First-principles data

Task: estimate the DFT (r2SCAN) result for tetragonal LiNaAl2S4 (space group I-4) (fixed LiAgAl2S4 cell).
Answer: computed smallest valence-to-conduction band gap at the same k-point 4.297 eV

Task: estimate the hybrid DFT (HSE06) result for rhombohedral Be2Mg2SeTe3 (space group R3m).
Answer: computed smallest valence-to-conduction band gap at the same k-point 3.032 eV, harmonic mean of the directional hole effective masses 0.437 mₑ, shear modulus (VRH average) 21.87 GPa, Young's modulus (Voigt–Reuss–Hill average) 57.13 GPa, stiffness matrix element C11 83.14 GPa and stiffness matrix element C12 30.07 GPa

Task: estimate the GW (G0W0 from HSE06) result for tetragonal Ga3BP4 (space group P-4m2).
Answer: computed smallest valence-to-conduction band gap at the same k-point 1.672 eV

Task: estimate the DD-RSH-CAM result for tetragonal AgScGeO4 (space group I-4).
Answer: computed smallest valence-to-conduction band gap at the same k-point 6.106 eV

Task: estimate the HISS result for cubic Li3SbS4 (space group P-43m) ((001) biaxial strain, ε = +0.5%).
Answer: computed smallest valence-to-conduction band gap at the same k-point 2.966 eV

Experimentally, unstrained ZnO (wurtzite, P63mc) has a band gap of 3.4 eV (300 K).
Task: estimate the DFT-LDA result for rock salt ZnO (space group Fm-3m) (-0.75% uniaxial deformation along [001]).
Answer: computed smallest valence-to-conduction band gap at the same k-point 2.732 eV

Task: estimate the TASK result for cubic LiRhO2 (space group Fd-3m).
Answer: computed smallest valence-to-conduction band gap at the same k-point 2.018 eV

Task: estimate the B3LYP result for triclinic Bi4Al3GaO12 (space group P-1).
Answer: computed smallest valence-to-conduction band gap at the same k-point 4.385 eV

Q: What does B1WC give for rhombohedral AlBN2 (space group R3m)?
A: The computed smallest valence-to-conduction band gap at the same k-point is 5.278 eV.

Task: estimate the LAK result for Cu2CdGeSSe3 (space group Cm) (at 4 GPa).
Answer: computed smallest valence-to-conduction band gap at the same k-point 0.796 eV

Task: estimate the N12-SX result for tetragonal MgZn2SSe2 (space group I-4m2) ((100) biaxial strain, ε = +2%).
Answer: computed smallest valence-to-conduction band gap at the same k-point 2.948 eV

Task: estimate the GW (G0W0 from PBE) result for rhombohedral ordered Mg0.5Hg0.5O (space group R-3m) (at p = 16 GPa).
Answer: computed smallest valence-to-conduction band gap at the same k-point 3.104 eV